Calculated properties

monoclinic HfO2 in P21/c, Sn on Hf's site next to interstitial H, net spin 0 μB at charge +1 and 1 μB at charge 0 by DD-r²SCAN (remark: one charge is never the lowest (negative U); such barriers missed their lab check, and real ones can be far lower) → Marcus capture barrier (electron capture at charge +1) 0.01 eV